With HSE06-D3(BJ)//r2SCAN+rVV10, we obtain for tricarbonyl(trimethylenemethane)ruthenium adsorbed on a full inhibitor layer of (dimethylamino)trimethylsilane (bound by SiMe3(NMe2) + H* → SiC3H9* + C2H7N; 2.3 per nm²), less one molecule per cell, on rutile SnO2(110), hydroxylated (terminal OH: 4.7 nm⁻², bridging OH: 4.7 nm⁻²) (1.29 nm² cell) (remark: not checked against measurements; sensitive to the slab's thickness) a molecular adsorption energy (negative if bound) of -0.76 eV.
With optB88-vdW//r2SCAN+rVV10, we obtain for tris(cyclopentadienyl)lanthanum adsorbed on a full inhibitor layer of aniline (bound by aniline → C6H6N* + ½ H2; 2.7 per nm²), less one molecule per cell, on W (110), bare (1.48 nm² cell) (remark: not checked against measurements) a molecular adsorption energy (negative if bound) of -1.59 eV.
Calculations on Mo(CO)6 adsorbed on a full inhibitor layer of benzenethiol (bound by PhSH → C6H5S* + ½ H2; 2.8 per nm²) on bare TiN(100) (1.78 nm² cell) with r2SCAN+rVV10 (remark: not checked against measurements; its electronic state is in doubt) yield a molecular adsorption energy (negative if bound) of -0.52 eV.
Calculations on H2 adsorbed on amorphous HfO2 with 6.7 OH per nm², carrying the product of O-H* + MoOF4 → O-MoOF3* + HF (1.19 nm² cell) with optB88-vdW//r2SCAN+rVV10 (remark: not checked against measurements; one patch of a glass that a learned potential made; the precursor's own reaction is doubtful) yield a molecular adsorption energy (negative if bound) of -0.10 eV.
Calculations on tricarbonyl(trimethylenemethane)ruthenium adsorbed on a full inhibitor layer of (tert-butyl)(dimethylamino)dimethylsilane (bound by SiMe2(tBu)(NMe2) + H* → SiC6H15* + C2H7N; 0.7 per nm²) on SiOCH model surface of methylated a-SiO2 (2.8 Si-CH3/nm², 1.4 OH/nm²) (1.45 nm² cell) with HSE06-D3(BJ)//r2SCAN+rVV10 (remark: not checked against measurements; one patch of a glass that a learned potential made; the slab may have a lower form) yield a molecular adsorption energy (negative if bound) of -0.64 eV.
With r2SCAN+rVV10, we obtain for HfCl4 adsorbed on a full inhibitor layer of 1-octanethiol (bound by OctSH → C8H17S* + ½ H2; 5.7 per nm²) on Ru (0001), bare (1.57 nm² cell) (remark: not checked against measurements) a molecular adsorption energy (negative if bound) of -0.29 eV.
With HSE06-D3(BJ)//r2SCAN+rVV10, we obtain for bis(ethylcyclopentadienyl)ruthenium adsorbed on a full inhibitor layer of aniline (bound by aniline → C6H6N* + H*; 2.7 per nm²) on clean a-Al2O3 surface (1.11 nm² cell) (remark: not checked against measurements; one patch of a glass that a learned potential made) a molecular adsorption energy (negative if bound) of -1.45 eV.
With r2SCAN+rVV10, we obtain for tris(tert-butoxy)(hydroxy)silane adsorbed on a full inhibitor layer of butanethiol (bound by BuSH → C4H9S* + ½ H2; 6.1 per nm²), less one molecule per cell, on Cu (111), bare (1.48 nm² cell) (remark: not checked against measurements) a molecular adsorption energy (negative if bound) of -0.63 eV.
Calculations on tricarbonyl(trimethylenemethane)ruthenium adsorbed on a full inhibitor layer of aniline (bound by aniline → C6H6N* + ½ H2; 3.9 per nm²), less one molecule per cell, on Mo(110), with half a layer of O in threefold hollows (2×1) (1.82 nm² cell) with r2SCAN+rVV10 (remark: not checked against measurements) yield a molecular adsorption energy (negative if bound) of -0.61 eV.